Simulation summary

CoNiCu₄ [Cm, monoclinic] by DFT-PBEsol -> shortest interatomic distance 2.407 angstrom
CsHgBrI₂ [P2₁/m, monoclinic] by hybrid DFT (HSE06) -> shortest interatomic distance 2.617 angstrom
CuHg₂InSe₄ [Cm, monoclinic] by DFT (r2SCAN) -> shortest interatomic distance 2.420 angstrom
Nb₂W₆Mo₃ [C2/m, monoclinic] by DFT (r2SCAN) -> shortest interatomic distance 2.723 angstrom
Hf₃Ni₂Si₄ [C2/m, monoclinic] by DFT (r2SCAN) -> shortest interatomic distance 2.204 angstrom
FeAs₄ [C2/m, monoclinic] by DFT (r2SCAN) -> shortest interatomic distance 2.318 angstrom
WAlO4 [C2/m] by hybrid DFT (HSE06) -> shortest interatomic distance 1.886 angstrom
Pd₂Au₃In₂ [C2/m, monoclinic] by DFT (r2SCAN) -> shortest interatomic distance 2.776 angstrom
FePSe [P21/c] by DFT (r2SCAN) -> shortest interatomic distance 2.287 angstrom
Ti₂Pd₅ [C2/c, monoclinic] by DFT (r2SCAN) -> shortest interatomic distance 2.605 angstrom
V₂Pd₅ [C2/c, monoclinic] by DFT (r2SCAN) -> shortest interatomic distance 2.644 angstrom
CdZn₂Se₃ [Cc, monoclinic] by hybrid DFT (HSE06) -> shortest interatomic distance 2.462 angstrom